Relaxed structures from a DFT study of an O vacancy near the interface of monoclinic ZrO2(001) on amorphous SiO2

They can include metastable forms and reference structures, such as a clean host or a free molecule. Learned potentials proposed many of the starting structures, and made any amorphous part.

A periodic cell (O355Si78Zr100, charge +2), relaxed in HSE06:
533
Lattice="11.6852 11.6515 0 -11.4247 11.6515 0 0 0 26.6745" pbc="T T T"
O -0.941 1.849 0.139
O 0.552 4.119 0.076
O 2.908 8.709 0.136
O -3.516 8.908 0.144
O 8.015 8.92 0.137
O -8.058 11.421 0.107
O 3.483 11.421 0.122
O -0.821 13.505 0.15
O 0.674 15.772 0.096
O 3.037 20.359 0.129
O 1.193 6.807 0.233
O 1.318 18.462 0.232
O -5.19 15.834 0.35
O 6.352 15.83 0.354
O -8.607 13.95 0.54
O 0.739 21.035 0.524
O -1.807 5.363 0.588
O 0.619 9.38 0.563
Zr 5.78 11.513 0.646
O 7.658 11.943 0.644
O 2.937 13.946 0.563
O -1.697 17.012 0.575
Zr -5.791 11.485 0.674
O -3.901 11.924 0.669
O 5.512 7.092 0.793
O -6.058 7.062 0.854
Zr 3.597 6.817 0.966
Zr -1.452 9.093 1.018
Zr 3.694 18.481 1.013
Zr -1.326 20.734 0.992
Zr 0.817 2.248 1.257
Zr -3.735 4.528 1.278
Zr 0.933 13.911 1.274
Zr -3.598 16.19 1.285
Zr -2.225 12.465 1.439
Zr 9.344 12.455 1.428
Zr -6.636 14.861 1.407
Zr 4.901 14.872 1.423
Zr 0.136 5.628 1.587
Zr -9.111 10.185 1.576
Zr 2.441 10.203 1.585
Zr 0.274 17.3 1.613
Zr -4.669 8.058 1.708
Zr 6.873 8.082 1.707
O 3.695 4.926 1.793
O -10.202 11.976 1.815
O 1.327 11.957 1.826
O 8.528 14.38 1.841
O 3.793 16.58 1.803
O -5.628 9.812 1.918
O 5.891 9.84 1.927
O -3.044 14.377 1.854
O -0.737 7.454 2.126
O -0.683 19.079 2.055
O 10.209 10.799 2.434
O -5.908 13.133 2.4
O 5.636 13.135 2.397
O -3.703 6.232 2.518
O -1.348 10.804 2.455
O -3.648 17.897 2.51
O 0.913 3.83 2.567
O 3.33 8.439 2.602
O -8.233 8.453 2.611
O 1.042 15.479 2.585
O 8.703 8.742 2.746
O -0.62 1.767 2.78
O 1.773 6.299 2.786
O -2.826 8.732 2.768
O -7.646 11.051 2.819
O -0.501 13.419 2.785
O 1.866 17.985 2.837
O 3.874 11.061 2.851
O -5.066 15.716 2.875
O 6.506 15.713 2.868
O -1.082 5.219 3.31
O -3.218 12.237 3.33
O 8.337 12.231 3.305
O -7.86 14.519 3.259
O 3.704 14.544 3.282
O -1.014 16.827 3.267
O 1.397 21.48 3.296
O 1.3 9.826 3.393
O -5.594 7.657 3.546
O 5.878 7.675 3.53
Zr 2.672 4.619 3.726
Zr -11.185 11.665 3.696
Zr 0.352 11.664 3.706
Zr -4.223 13.989 3.735
Zr 7.351 13.978 3.728
Zr 2.78 16.32 3.742
Zr -1.955 7.044 3.76
Zr -6.667 9.429 3.786
Zr 4.881 9.475 3.771
Zr -1.839 18.695 3.751
Zr 1.778 7.907 4.006
Zr -2.82 10.426 4.118
Zr 8.772 10.407 4.104
Zr -7.406 12.709 4.057
Zr 4.142 12.746 4.059
Zr -0.595 3.39 4.195
Zr -5.179 5.744 4.207
Zr -0.484 15.054 4.188
Zr -5.062 17.418 4.206
Zr 1.921 19.669 4.159
O 2.084 12.481 4.432
O -2.608 3.078 4.543
O 4.343 5.468 4.522
O -4.826 10.125 4.497
O 6.744 10.117 4.482
O -9.455 12.447 4.452
O 4.495 17.087 4.512
O -2.496 14.721 4.554
O -0.095 19.268 4.612
O -0.148 7.806 4.728
O 1.315 3.683 5.137
O -0.914 10.613 5.112
O 10.64 10.664 5.075
O -5.519 12.997 5.073
O 6.042 13.01 5.068
O 1.432 15.309 5.148
O -3.281 5.991 5.165
O -7.892 8.326 5.197
O -3.173 17.656 5.159
O 3.315 8.492 5.284
O -0.285 1.495 5.383
O 2.067 6.152 5.419
O -2.56 8.425 5.436
O -7.112 10.807 5.39
O 4.504 10.82 5.4
O -0.181 13.119 5.381
O -4.763 15.479 5.434
O 6.811 15.464 5.436
O 2.219 17.763 5.447
O -2.372 20.109 5.414
O 8.379 11.434 5.931
O -7.798 13.737 5.933
O -0.974 4.444 5.998
O -3.196 11.39 5.967
O 3.751 13.685 5.966
O -0.853 16.086 5.992
O 1.507 20.706 5.952
O -5.578 6.63 6.096
O 5.967 6.718 6.076
Zr 1.622 1.751 6.336
Zr -5.216 11.041 6.349
Zr 6.421 11.067 6.324
Zr 1.732 13.407 6.317
Zr -3.003 4.087 6.4
Zr 3.942 6.402 6.432
Zr -2.878 15.745 6.396
Zr 4.067 18.051 6.425
Zr -0.472 20.334 6.397
Zr -0.84 8.695 6.473
Zr 10.138 12.083 6.749
Zr -6.063 14.423 6.749
Zr 0.768 5.118 6.819
Zr -8.424 9.733 6.785
Zr -1.454 12.09 6.753
Zr 5.496 14.428 6.756
Zr 0.899 16.751 6.832
Zr -3.656 19.067 6.822
Zr -3.87 7.368 6.853
Zr 3.328 9.84 6.891
O 2.094 11.438 6.977
O -4.791 9.189 7.15
O -9.382 11.544 7.082
O 4.408 4.593 7.175
O 6.801 9.215 7.155
O -2.363 13.915 7.189
O 9.197 13.917 7.184
O 4.526 16.214 7.179
O -0.153 6.961 7.275
O -0.007 18.56 7.286
O 1.649 3.409 7.745
O -0.63 10.348 7.677
O -5.183 12.715 7.693
O 6.379 12.716 7.698
O -0.462 22.026 7.678
O -2.938 5.705 7.826
O -7.54 8.026 7.807
O 4.075 8.043 7.824
O 1.769 15.026 7.751
O -2.799 17.363 7.802
O 0.124 1.297 8
O 2.475 5.971 8.048
O -6.721 10.598 7.983
O 4.866 10.602 7.99
O 0.27 12.897 7.995
O -4.333 15.296 8.038
O 7.219 15.292 8.045
O -2.173 8.252 8.086
O 2.603 17.601 8.082
O -1.979 19.906 8.082
O 1.882 9.262 8.29
O 9.01 11.735 8.543
O 2.149 21.034 8.547
O -2.542 11.739 8.563
O -7.12 14.115 8.571
O 4.441 14.108 8.583
O -0.319 4.762 8.657
O -4.871 7.082 8.736
O 6.735 7.088 8.731
O -0.195 16.388 8.665
Zr -10.445 11.212 8.935
Zr 1.088 11.159 8.908
Zr 3.348 4.246 9.017
Zr -5.862 8.883 9.005
Zr 5.77 8.853 9.027
Zr -3.451 13.544 8.963
Zr 8.124 13.547 8.959
Zr 3.476 15.896 9.028
Zr -1.248 6.562 9.14
Zr -1.109 18.22 9.131
Zr -6.694 12.264 9.327
Zr 4.883 12.287 9.342
Zr 0.16 2.931 9.421
Zr -2.141 9.931 9.428
Zr 9.468 9.929 9.394
Zr 0.284 14.566 9.42
Zr -4.403 5.244 9.5
Zr 2.505 7.614 9.472
Zr -4.259 16.893 9.481
Zr 2.632 19.273 9.497
O 2.86 11.852 9.642
O -8.697 11.916 9.708
O -4.119 9.604 9.79
O 7.484 9.597 9.795
O -1.833 2.454 9.93
O -1.708 14.078 9.936
O -6.281 16.583 9.908
O 5.269 16.572 9.918
O 0.533 7.154 9.957
O 0.664 18.807 9.969
O -0.234 10.22 10.22
O -0.088 21.887 10.237
O 2.028 3.22 10.34
O -4.801 12.509 10.296
O 6.765 12.521 10.303
O 2.153 14.845 10.341
O -7.123 7.808 10.434
O 4.45 7.804 10.426
O -2.404 17.056 10.434
O -2.535 5.427 10.456
O 0.477 1.004 10.611
O 2.858 5.658 10.645
O -6.375 10.307 10.573
O 5.218 10.302 10.561
O 0.613 12.624 10.591
O -4.021 14.964 10.578
O 7.542 14.971 10.59
O 2.992 17.28 10.679
O -1.778 7.978 10.772
O -1.639 19.61 10.793
O 2.133 8.972 11.016
O -7.079 13.291 11.105
O 4.47 13.276 11.1
O -2.528 11.038 11.193
O 9.043 11.059 11.179
O 2.245 20.561 11.151
O -0.215 3.913 11.297
O -0.09 15.537 11.297
O -4.811 6.177 11.585
Zr -9.09 12.87 11.592
Zr 2.456 12.863 11.569
Zr -2.14 15.302 11.65
O -4.672 17.839 11.58
Zr -2.262 3.654 11.661
Zr 4.754 5.974 11.67
Zr 0.105 8.336 11.739
Zr -4.454 10.543 11.681
Zr 7.137 10.547 11.678
Zr 4.868 17.613 11.688
Zr -5.258 13.875 11.838
Zr 6.307 13.877 11.849
Zr 0.239 19.958 11.775
Zr -7.695 9.537 11.948
Zr 3.882 9.551 11.914
Zr -0.726 11.647 11.888
Zr 10.838 11.631 11.897
Zr 1.574 4.644 12.063
Zr 1.69 16.274 12.084
O 3.028 11.222 12.339
O -3.968 8.834 12.431
O 7.6 8.842 12.444
O -8.517 11.229 12.367
Zr -3.09 7.097 12.478
O -6.395 15.53 12.542
O 5.157 15.522 12.545
Zr -2.951 18.752 12.485
O 1.488 7.001 12.58
O 1.6 18.569 12.611
O -0.469 9.926 12.719
O -0.35 21.56 12.732
O 2.565 2.928 12.898
O -4.186 12.342 12.93
O 7.384 12.346 12.935
O -1.741 13.298 12.882
O 9.822 13.313 12.884
O 2.694 14.551 12.895
O -7.548 7.764 13.043
O 4.015 7.808 13.031
O -6.071 10.613 13.141
O 5.487 10.625 13.121
O -3.755 14.741 13.087
O 7.8 14.746 13.097
O -1.999 16.628 13.143
O -2.114 4.975 13.155
O -0.994 7.126 13.22
O -10.738 12.269 13.226
O 0.814 12.277 13.21
O 3.298 5.48 13.284
O 3.428 17.089 13.32
O -0.861 18.761 13.255
Si 2.729 6.971 13.612
O -6.641 13.258 13.647
O 4.927 13.258 13.639
Si -7.399 14.77 13.594
Si 4.15 14.763 13.597
Si 2.852 18.582 13.632
O 0.492 4.878 13.662
Si -3.143 13.369 13.708
Si 8.423 13.375 13.715
O 0.591 16.469 13.68
Si -0.877 5.644 13.986
Si -0.761 17.267 13.998
O 1.588 9.889 14.299
Si -6.384 11.714 14.288
Si 5.18 11.714 14.28
O 1.717 21.527 14.31
O -3.391 7.008 14.45
Si -10.736 11.338 14.54
Si 0.818 11.349 14.528
O -3.269 18.655 14.454
O 2.303 7.472 15.09
O -0.688 11.071 15.107
O 10.866 11.065 15.113
O -7.64 11.168 15.097
O 3.918 11.173 15.082
O -7.48 15.237 15.089
O 4.06 15.201 15.102
O 2.425 19.109 15.101
O -3.228 13.345 15.328
O 8.331 13.347 15.334
O -5.288 11.909 15.44
O 6.272 11.906 15.437
O -1.025 5.425 15.583
Si 1.633 8.869 15.578
O -0.925 17.045 15.591
Si 1.76 20.508 15.589
O 9.075 9.15 15.665
O -2.477 9.155 15.665
O -9.932 11.998 15.798
O 1.627 12.014 15.78
Si -3.219 7.714 15.882
Si -3.093 19.362 15.885
O 0.101 8.732 16.048
Si -1.094 9.844 16.102
O 0.228 20.379 16.061
Si -0.968 21.49 16.106
Si 2.921 11.201 16.337
Si -4.535 13.042 16.297
Si 7.021 13.04 16.298
Si -8.636 11.188 16.352
O -4.669 7.907 16.538
O 6.881 7.909 16.539
O -5.432 14.39 16.508
O 6.122 14.387 16.511
Si -6.823 15.244 16.555
Si 4.731 15.24 16.561
O -9.038 9.644 16.701
O 2.516 9.659 16.691
O 4.757 5.156 16.904
O 4.887 16.807 16.893
Si -1.171 5.87 17.133
O -2.401 6.91 17.05
Si -1.052 17.509 17.137
O -2.274 18.56 17.054
O -7.928 14.583 17.516
O 3.631 14.597 17.541
O 0.198 6.579 17.617
O -1.207 10.421 17.587
O 10.335 10.42 17.589
O -8.004 11.938 17.617
O 3.554 11.952 17.6
O 0.327 18.21 17.603
O -6.901 7.731 17.718
O 4.651 7.733 17.725
O -4.209 12.409 17.743
O 7.341 12.407 17.746
Si -5.403 8.361 17.887
Si 6.15 8.363 17.889
Si 4.234 6.191 18.041
O -5.184 9.952 17.978
O 6.366 9.954 17.985
Si 4.365 17.841 18.034
O -1.415 4.702 18.271
O 2.655 6.082 18.277
O -1.294 16.349 18.282
O 2.786 17.735 18.268
Si -8.345 13.315 18.409
Si 3.208 13.316 18.411
O 1.511 1.666 18.753
Si -4.474 11.167 18.781
Si 7.078 11.168 18.787
O 1.639 13.311 18.753
Si 1.203 6.435 18.868
Si 1.331 18.082 18.858
Si -1.415 10.708 19.15
Si 10.135 10.71 19.152
O -4.854 7.746 19.296
O 6.707 7.744 19.292
O 5.022 5.715 19.365
O -3.019 10.804 19.417
O 8.533 10.807 19.423
O 5.151 17.366 19.36
O -0.63 12.065 19.521
O 10.924 12.067 19.515
O 1.269 7.805 19.7
O -7.417 13.378 19.71
O 4.129 13.366 19.718
O 1.389 19.458 19.682
Si -0.747 4.409 19.754
O 0.629 5.263 19.823
Si -0.614 16.059 19.759
O 0.764 16.912 19.818
Si 0.389 1.473 19.909
O -5.545 11.502 19.942
Si 0.52 13.124 19.913
O -0.386 2.872 20.048
O -0.732 9.522 20.024
O 6.01 11.502 19.951
O -0.606 21.176 20.024
O -0.254 14.523 20.054
Si -5.368 6.481 20.159
Si 6.197 6.479 20.154
O -4.13 5.495 20.415
O -3.992 17.141 20.404
O -9.731 10.202 20.516
O 1.825 10.203 20.527
Si 0.709 9.018 20.577
Si 0.837 20.668 20.567
Si -6.585 12.449 20.727
Si 4.967 12.447 20.736
O -1.719 4.84 20.979
O -1.579 16.496 20.987
O -10.242 12.637 21.259
O 1.315 12.639 21.264
Si -3.177 5.012 21.621
O -6.034 6.873 21.594
O 5.533 6.872 21.59
Si -9.339 11.323 21.632
Si 2.216 11.326 21.642
O -7.736 11.646 21.58
O 3.819 11.645 21.596
O -5.608 13.405 21.575
O 5.941 13.411 21.578
Si -3.043 16.663 21.617
O 0.549 8.582 22.137
O -6.144 15.902 22.09
O 5.398 15.907 22.102
O 0.682 20.229 22.126
O -3.64 15.245 22.199
O 7.905 15.249 22.207
Si -5.148 14.674 22.433
Si 6.396 14.679 22.44
Si 5.099 5.752 22.671
Si 5.226 17.41 22.685
O -3.182 6.174 22.782
O -3.063 17.83 22.771
O -9.799 10.692 23.079
O 1.751 10.697 23.09
O 3.601 5.861 23.209
O 3.735 17.528 23.239
Si 0.78 9.43 23.491
Si 0.916 21.075 23.482
O -5.482 5.907 23.969
O -5.339 14.146 23.965
O 6.2 14.148 23.971
O -5.362 17.557 23.963
Si -4.064 6.637 24.074
O -0.643 9.917 24.067
Si -3.944 18.29 24.066
O -0.504 21.565 24.063
O -4.294 8.213 24.338
O 7.244 8.215 24.326
O 1.731 4.71 24.443
O 10.368 12.355 24.434
O -0.207 3.002 24.506
O -1.192 12.358 24.451
O -0.065 14.655 24.518
O 1.862 16.379 24.47
Si 3.249 5.185 24.64
O -3.15 10.481 24.59
O 8.406 10.474 24.571
O 1.363 8.503 24.687
O -7.86 13.095 24.672
O 3.678 13.103 24.686
Si 3.379 16.855 24.671
O 1.506 20.142 24.669
O -0.742 5.53 24.861
Si -1.629 10.859 24.902
Si 9.927 10.857 24.887
O -0.616 17.176 24.863
Si -6.583 14.093 24.97
Si 4.958 14.102 24.977
O -7.254 15.554 25.032
Si 0.351 4.383 25.141
O 4.293 15.563 25.052
Si 0.48 16.039 25.159
Si -0.345 1.624 25.291
Si -0.22 13.281 25.305
O -3.309 6.066 25.403
Si -4.154 9.468 25.368
Si 7.393 9.471 25.351
O -3.189 17.715 25.388
O 3.475 6.224 25.808
O -5.489 10.258 25.793
O 6.062 10.275 25.773
O -10.268 12.74 25.756
O 1.277 12.735 25.774
O 3.613 17.886 25.843
Si -1.769 6.249 25.872
Si -1.651 17.899 25.864
O -1.312 7.752 26.148
Si -8.63 12.751 26.058
Si 2.912 12.755 26.074
O -1.209 19.413 26.104
Si 1.41 8.293 26.282
Si 1.54 19.942 26.266
O -6.152 13.495 26.436
O 5.389 13.499 26.442
O -1.483 10.841 26.526
O 10.06 10.851 26.511
